According to revPBE+D3, a 2D sheet of SnGeS₂TeSe (remark: doubtful: it includes the strain energy of another functional's geometry) has an alloy formation energy referenced to the corresponding SnGeS₂Se₂ and SnGeS₂Te₂ sheets of 14.73 meV per atom.